LDA gives the (010) facet of VRuO₄ (vanadium ruthenium oxide) in P2₁/c (t_film = 7.1 Å) a surface energy γ of 1.58 J/m².
PBE gives the Ti₄CN (100) surface in Cmmm (t_film = 10.6 Å) a surface energy γ of 2.57 J/m².
PET-OMAD-S (machine-learned potential) predicts that Ge₂SiC in R3m has an average volume per atom of 16.2 Å³ per atom.
r²SCAN predicts that a neutral vacancy on the silicon sublattice (VSi) in β-cristobalite SiO₂ in I4̄2d (24-atom host supercell, O-rich regime) has a formation enthalpy of 7.30 eV.